Calculated properties

* gas-phase dissociative ionization e⁻ + Ru(vtms)(CO)4 → Ru(vtms)(CO)3⁺ + CO + 2 e⁻, vtms: vinyltrimethylsilane: PBE0-D3(BJ)//ωB97X-D3(BJ) (remark: not checked against measurements) 0 K thermochemical threshold energy 8.34 eV
* gas-phase ion-pair formation e⁻ + Hf(OMe)4(NMe3) → Hf(OMe)3(NMe3)⁺ + OCH3⁻ + e⁻: PBE0-D3(BJ)//ωB97X-D3(BJ) (remark: not checked against measurements) 0 K thermochemical threshold energy 7.39 eV
* the gas-phase dissociative electron attachment e⁻ + InMe2(nBu) → InMe2 + nBu⁻: CCSD(T)//ωB97X-D3(BJ) (remark: not checked against measurements) 0 K thermochemical threshold energy 2.59 eV
* gas-phase dissociative electron attachment e⁻ + PdCl2(tmeda) → PdCl2⁻ + tmeda, tmeda: tetramethylethylenediamine: r2SCAN-D4//ωB97X-D3(BJ) (remark: not checked against measurements) 0 K thermochemical threshold energy -0.54 eV
* gas-phase dissociative electron attachment e⁻ + InCpCl2 → InCpCl⁻ + Cl: CCSD(T)//ωB97X-D3(BJ) (remark: not checked against measurements) 0 K thermochemical threshold energy 0.54 eV
* gas-phase dissociative electron attachment e⁻ + FeCpMe(CO)2 → FeMe(CO)2⁻ + Cp: B2GP-PLYP-D3(BJ)//ωB97X-D3(BJ) (remark: not checked against measurements; the double hybrid and the other functionals disagree) 0 K thermochemical threshold energy 3.21 eV
* gas-phase dissociative ionization e⁻ + Sc(OH)(OEt)2 → Sc(OH)(OEt)⁺ + OEt + 2 e⁻: ωB97M-V//ωB97X-D3(BJ) (remark: not checked against measurements; a structure keeps a stray imaginary mode) 0 K thermochemical threshold energy 10.58 eV
* the gas-phase dissociative ionization e⁻ + Mo(acac) → Mo⁺ + acac + 2 e⁻, acac: acetylacetonato: CCSD(T)//ωB97X-D3(BJ) (remark: not checked against measurements; a ground state's spin is unsure) 0 K thermochemical threshold energy 10.23 eV
* gas-phase dissociative electron attachment e⁻ + SeMePh → SeMe⁻ + Ph: B2GP-PLYP-D3(BJ)//ωB97X-D3(BJ) (remark: not checked against measurements) 0 K thermochemical threshold energy 1.53 eV
* the gas-phase dissociative electron attachment e⁻ + ScCp2Br → ScCpBr + Cp⁻: ωB97M-V//ωB97X-D3(BJ) (remark: not checked against measurements) 0 K thermochemical threshold energy 2.30 eV
* dissociative electron ionisation of an isolated SnF₄(OH₂) molecule giving neutral SnF₃(OH₂), F⁺ and 2 outgoing electrons: CCSD(T)//ωB97X-D3(BJ) (remark: not checked against measurements) 0 K thermochemical threshold energy 22.20 eV
* TeH + rearranged NiPr₂⁺ + 2e⁻ channel in the electron ionization of gas-phase TeH(NiPr₂): ωB97M-V//ωB97X-D3(BJ) (remark: not checked against measurements) 0 K thermochemical threshold energy 6.17 eV
* gas-phase dissociative ionization e⁻ + SiCl3(OiPr) → SiCl3⁺ + OiPr + 2 e⁻: CCSD(T)//ωB97X-D3(BJ) (remark: not checked against measurements) 0 K thermochemical threshold energy 13.07 eV
* gas-phase ion-pair formation e⁻ + TeH(SMe) → TeH⁻ + SMe⁺ (rearranged) + e⁻: r2SCAN-D4//ωB97X-D3(BJ) (remark: not checked against measurements) 0 K thermochemical threshold energy 8.00 eV
* gas-phase dissociative electron attachment e⁻ + Zn(dmp)2 → Zn(dmp)⁻ (rearranged) + dmp, dmp: 3-dimethylaminopropyl: ωB97M-V//ωB97X-D3(BJ) (remark: not checked against measurements) 0 K thermochemical threshold energy 2.85 eV
* gas-phase dissociative ionization e⁻ + Si(NMe2)(OMe)3 → Si(OMe)3 + NMe2⁺ (rearranged) + 2 e⁻: r2SCAN-D4//ωB97X-D3(BJ) (remark: not checked against measurements) 0 K thermochemical threshold energy 9.99 eV
* gas-phase dissociative ionization e⁻ + SiF3(iPr-amd) → SiF3⁺ + iPr-amd + 2 e⁻, iPr-amd: N,N'-diisopropylacetamidinato: PBE0-D3(BJ)//ωB97X-D3(BJ) (remark: not checked against measurements) 0 K thermochemical threshold energy 13.87 eV
* gas-phase dissociative electron attachment e⁻ + Sb(OH)(OiPr)2 → Sb(OH)(OiPr)⁻ + OiPr: ωB97M-V//ωB97X-D3(BJ) (remark: not checked against measurements) 0 K thermochemical threshold energy 2.17 eV
* gas-phase ion-pair formation e⁻ + NbF5(OMe2) → NbF5⁻ + Me2O⁺ + e⁻: ωB97M-V//ωB97X-D3(BJ) (remark: not checked against measurements) 0 K thermochemical threshold energy 8.79 eV
* gas-phase dissociative ionization e⁻ + W(CO)5(thf) → W(CO)4(thf) + CO⁺ + 2 e⁻, thf: tetrahydrofuran: B2GP-PLYP-D3(BJ)//ωB97X-D3(BJ) (remark: not checked against measurements) 0 K thermochemical threshold energy 15.73 eV
* gas-phase dissociative electron attachment e⁻ + LaCp2(SH) → LaCp2 + SH⁻: PBE0-D3(BJ)//ωB97X-D3(BJ) (remark: not checked against measurements) 0 K thermochemical threshold energy 1.78 eV
* the gas-phase dissociative ionization e⁻ + NbCl5(SMe2) → NbCl5⁺ + Me2S + 2 e⁻: r2SCAN-D4//ωB97X-D3(BJ) (remark: not checked against measurements) 0 K thermochemical threshold energy 10.84 eV
* gas-phase dissociative ionization e⁻ + ScCp2(SH) → ScCp2 + SH⁺ + 2 e⁻: r2SCAN-D4//ωB97X-D3(BJ) (remark: not checked against measurements) 0 K thermochemical threshold energy 14.21 eV
* the gas-phase ion-pair formation e⁻ + YH(NMe2)2 → YH(NMe2)⁻ + NMe2⁺ (rearranged) + e⁻: PBE0-D3(BJ)//ωB97X-D3(BJ) (remark: not checked against measurements) 0 K thermochemical threshold energy 8.77 eV